According to r2SCAN+rVV10, Gd-doped wurtzite GaN with Gd on 16.7% of cation sites ((0001) film, biaxial strain ε = -1%, one quasi-random cation arrangement in a Ga40Gd8N48 cell) has an effective coordination number (ECN) of Ga of 4.0, an average length of bonds to Ga of 1.952 angstrom, an effective coordination number (ECN) of Gd of 4.0, an average length of bonds to Gd of 2.235 angstrom, an effective coordination number (ECN) of N of 3.7 and an average length of bonds to N of 1.970 angstrom.
At the r2SCAN+rVV10 level, In-substituted GaN in the layered hexagonal phase, kept flat, with In at 50% cation-site occupancy (no applied stress, one SQS realization with cell contents Ga24In24N48) shows an effective coordination number (ECN) of Ga of 3.5, an average length of bonds to Ga of 1.966 angstrom, an effective coordination number (ECN) of In of 4.3, an average length of bonds to In of 2.174 angstrom, an effective coordination number (ECN) of N of 3.6 and an average length of bonds to N of 2.051 angstrom.
According to r2SCAN+rVV10, wurtzite GaN with Ca on 4.17% of the cation sites and Zr on 4.17% of the cation sites (stress-free, one quasi-random Ga44Ca2Zr2N48 cell) has an effective coordination number (ECN) of Ga of 4.0, an average length of bonds to Ga of 1.950 angstrom, an effective coordination number (ECN) of Ca of 4.0, an average length of bonds to Ca of 2.245 angstrom, an effective coordination number (ECN) of Zr of 4.0 and an average length of bonds to Zr of 2.059 angstrom.
At the r2SCAN+rVV10 level, rs-GaN with 8.33 cation% Ca and 8.33 cation% Ti (no applied stress, one SQS realization with cell contents Ga40Ca4Ti4N48) shows an effective coordination number (ECN) of Ga of 5.8, an average length of bonds to Ga of 2.112 angstrom, an effective coordination number (ECN) of Ti of 5.6, an average length of bonds to Ti of 2.074 angstrom, an effective coordination number (ECN) of Ca of 6.0 and an average length of bonds to Ca of 2.306 angstrom.
According to r2SCAN+rVV10, layered hexagonal (held flat) Ga0.75Sc0.25N with Gd on 4.17% of the cation sites (stress-free, one quasi-random Ga34Sc12Gd2N48 cell) has an effective coordination number (ECN) of Ga of 3.9, an average length of bonds to Ga of 1.989 angstrom, an effective coordination number (ECN) of Sc of 4.6, an average length of bonds to Sc of 2.123 angstrom, an effective coordination number (ECN) of Gd of 4.8 and an average length of bonds to Gd of 2.258 angstrom.
According to r2SCAN+rVV10, In-doped rocksalt Ga0.75Sc0.25N with 2.08% of the cation sites substituted (no applied stress, one SQS realization with cell contents Ga35Sc12InN48) has an effective coordination number (ECN) of Ga of 5.9, an average length of bonds to Ga of 2.127 angstrom, an effective coordination number (ECN) of Sc of 6.0, an average length of bonds to Sc of 2.194 angstrom, an effective coordination number (ECN) of In of 5.9 and an average length of bonds to In of 2.220 angstrom.
At the r2SCAN+rVV10 level, In-doped wurtzite GaN with In on 8.33% of cation sites ((0001) film, biaxial strain ε = +2%, one quasi-random cation arrangement in a Ga44In4N48 cell) shows an effective coordination number (ECN) of Ga of 4.0, an average length of bonds to Ga of 1.968 angstrom, an effective coordination number (ECN) of In of 4.0, an average length of bonds to In of 2.134 angstrom, an effective coordination number (ECN) of N of 3.9 and an average length of bonds to N of 1.976 angstrom.
According to r2SCAN+rVV10, cubic zinc-blende GaN with 41.7% of the cations substituted by In (no applied stress, one SQS realization with cell contents Ga28In20N48) has an effective coordination number (ECN) of Ga of 4.0, an average length of bonds to Ga of 1.962 angstrom, an effective coordination number (ECN) of In of 4.0, an average length of bonds to In of 2.138 angstrom, an effective coordination number (ECN) of N of 3.8 and an average length of bonds to N of 2.015 angstrom.
At the r2SCAN+rVV10 level, zinc blende GaN with Gd on 33.3% of the cation sites (stress-free, one quasi-random Ga32Gd16N48 cell) shows an effective coordination number (ECN) of Ga of 4.0, an average length of bonds to Ga of 1.974 angstrom, an effective coordination number (ECN) of Gd of 4.0, an average length of bonds to Gd of 2.257 angstrom, an effective coordination number (ECN) of N of 3.5 and an average length of bonds to N of 2.022 angstrom.
According to r2SCAN+rVV10, cubic zinc-blende Al0.83Sc0.17N with 33.3% of the cations substituted by Ga (no applied stress, one SQS realization with cell contents Al24Ga16Sc8N48) has an effective coordination number (ECN) of Ga of 4.0, an average length of bonds to Ga of 1.954 angstrom, an effective coordination number (ECN) of Sc of 4.0, an average length of bonds to Sc of 2.062 angstrom, an effective coordination number (ECN) of Al of 4.0 and an average length of bonds to Al of 1.901 angstrom.
According to r2SCAN+rVV10, Al-doped wurtzite Ga0.75Sc0.25N with Al on 25% of cation sites (no applied stress, one SQS realization with cell contents Ga24Sc12Al12N48) has an effective coordination number (ECN) of Ga of 4.0, an average length of bonds to Ga of 1.954 angstrom, an effective coordination number (ECN) of Al of 4.0, an average length of bonds to Al of 1.904 angstrom, an effective coordination number (ECN) of Sc of 4.0 and an average length of bonds to Sc of 2.074 angstrom.
At the r2SCAN+rVV10 level, layered hexagonal (held flat) GaN with Zr on 18.8% of the cation sites and compensating vacancies on 6.25% of the cation sites (stress-free, one quasi-random Ga36Zr9N48 cell) shows an effective coordination number (ECN) of Ga of 3.6, an average length of bonds to Ga of 1.952 angstrom, an effective coordination number (ECN) of Zr of 4.2, an average length of bonds to Zr of 2.089 angstrom, an effective coordination number (ECN) of N of 3.5 and an average length of bonds to N of 1.978 angstrom.
According to r2SCAN+rVV10, wurtzite GaN with Sc on 50% of the cation sites, with the dopants filling whole columns along c (stress-free, Ga24Sc24N48 cell) has an effective coordination number (ECN) of Ga of 4.0, an average length of bonds to Ga of 1.961 angstrom, an effective coordination number (ECN) of Sc of 4.0, an average length of bonds to Sc of 2.089 angstrom, an effective coordination number (ECN) of N of 3.9 and an average length of bonds to N of 2.016 angstrom.
According to r2SCAN+rVV10, GaN (wurtzite), Zn content 8.33% and Si content 8.33% of cation sites ((0001) film, biaxial strain ε = 0%, one quasi-random cation arrangement in a Ga40Zn4Si4N48 cell) has an effective coordination number (ECN) of Ga of 3.9, an average length of bonds to Ga of 1.938 angstrom, an effective coordination number (ECN) of Zn of 4.0, an average length of bonds to Zn of 2.009 angstrom, an effective coordination number (ECN) of Si of 4.0 and an average length of bonds to Si of 1.783 angstrom.
According to r2SCAN+rVV10, zinc blende Ga0.75Sc0.25N with Al on 8.33% of the cation sites (stress-free, one quasi-random Ga32Sc12Al4N48 cell) has an effective coordination number (ECN) of Ga of 4.0, an average length of bonds to Ga of 1.958 angstrom, an effective coordination number (ECN) of Sc of 4.0, an average length of bonds to Sc of 2.069 angstrom, an effective coordination number (ECN) of Al of 4.0 and an average length of bonds to Al of 1.902 angstrom.
According to r2SCAN+rVV10, Ga-substituted m-phase Hf0.5Zr0.5O2 (P21/c) with a Ga cation fraction of 12.5% and a compensating O-vacancy fraction of 3.12% (in-plane lattice fixed to the polar phase's (111) plane at +2% biaxial strain, most stable orientation of this phase, one Hf14Zr14Ga4O62 special quasirandom structure) has an effective coordination number (ECN) of Ga of 5.1, an average length of bonds to Ga of 1.960 angstrom, an effective coordination number (ECN) of Hf of 6.6, an average length of bonds to Hf of 2.119 angstrom, an effective coordination number (ECN) of Zr of 6.5 and an average length of bonds to Zr of 2.137 angstrom.